Fluorine at an interstitial site in bixbyite In2O3 (charge 0, spin 1/2, about C1 symmetry, nucleus: In with 6 O at 2.11 to 2.24 Å, 4.64 Å from the atom with the most spin) was studied in hybrid DFT (HSE06) (remark: the isotropic part lacks core polarization), where its ¹¹⁵In isotropic hyperfine constant equals -20.4 MHz and its ¹¹⁵In dipolar hyperfine coupling T (A∥ = A_iso + 2T) equals 1.22 MHz.
Within DD-PBE0 on HSE06 geometries, a pair made of substitutional aluminum on the gallium site and a vacant zinc site in InGaZnO4 [#10] (Ga and Zn ordered in rows, charge -1, spin 1/2, about C1 symmetry, nucleus: In with 6 O at 2.10 to 2.26 Å, 4.64 Å from the atom with the most spin) (remark: this charge is never the stable one; the isotropic part lacks core polarization) is found to have a ¹¹⁵In isotropic hyperfine constant of -15.5 MHz and a ¹¹⁵In dipolar hyperfine coupling T (A∥ = A_iso + 2T) of 0.50 MHz.